Simulation summary

Crystal & Space group & Theory & Root mean square displacement (RMSD) of Cu along the crystallographic a axis at 298 K [Å] & √⟨u_b²⟩ of Cu at 298 K [Å] & u_rms of Cu along c at 298 K [Å] & Root mean square displacement (RMSD) of Cd along the crystallographic a axis at 298 K [Å] & √⟨u_b²⟩ of Cd at 298 K [Å] & u_rms of Cd along c at 298 K [Å] \\
\hline
Cu2CdSnSe2S2 & Fmm2 & r2SCAN meta-GGA & 0.131 & 0.142 & 0.144 & 0.127 & 0.125 & 0.132 \\